Simulation summary

Task: estimate the SCAN+rVV10 result for strontium zinc niobate (No. 164) (remark: doubtful: it includes the strain energy of another functional's geometry).
Answer: energy of formation -3.1 eV/atom

Q: What does PET-OMat-S (machine-learned potential) give for ZrCoCu2 (I4/mmm)?
A: The elastic constant C44 is 75.93 GPa, the Poisson's ratio (Hill average) is 0.351, the longitudinal speed of sound in a polycrystal is 5.029 km/s, the transverse speed of sound in a polycrystal is 2.412 km/s and the elastic Debye temperature is 337.0 K.

Q: What does HSE06 give for SrMgHfZrSb₄ (No. 2)?
A: The calculated band gap is 0.0 eV.

Task: estimate the SCAN+rVV10 result for a W substitutional on Fe (W_Fe) in epsilon-iron monosilicide (No. 198) (1 in 16) (remark: doubtful: it includes the strain energy of another functional's geometry).
Answer: substitution energy 2.1 eV